TaSiCSn (P3m1) (external pressure of 15 GPa) was studied in PBEsol, where its density of electronic states g(E) within roughly 0.4 eV on either side of the Fermi level equals 0.652 states/eV per atom.

Within r²SCAN, tetragonal rutile VO2 (ISPIN = 1) is found to have a density of electronic states g(E) within roughly 0.4 eV on either side of the Fermi level of 0.793 states/eV per atom.

SrGeTeS6 (P-31m) was studied in SCAN (remark: doubtful), where its density of electronic states g(E) within roughly 0.4 eV on either side of the Fermi level equals 0.606 states/eV per atom.

TlTi5S8 (C2/m) was studied in GFN1-xTB (tight binding), where its density of electronic states g(E) within roughly 0.4 eV on either side of the Fermi level equals 2.199 states/eV per atom.

Within PBEsol, Hf8C5 (R-3m) (fixed Ti8C5 cell) is found to have a density of electronic states g(E) within roughly 0.4 eV on either side of the Fermi level of 0.359 states/eV per atom.

ordered Sn0.5Ge0.5Te2 (Cmc21) (biaxial ε∥ = -0.75%, (010) plane) was studied in rev-vdW-DF2, where its density of electronic states g(E) within roughly 0.4 eV on either side of the Fermi level equals 0.442 states/eV per atom.

ordered Hf0.5Zr0.5As2 (Pmn21) (biaxial ε∥ = -3%, (100) plane) was studied in rSCAN, where its density of electronic states g(E) within roughly 0.4 eV on either side of the Fermi level equals 0.149 states/eV per atom.

Sn2Pt3Se10 (P-3m1) (fixed Ti2Pt3Se10 cell) was studied in PBE+D3(BJ), where its density of electronic states g(E) within roughly 0.4 eV on either side of the Fermi level equals 0.203 states/eV per atom.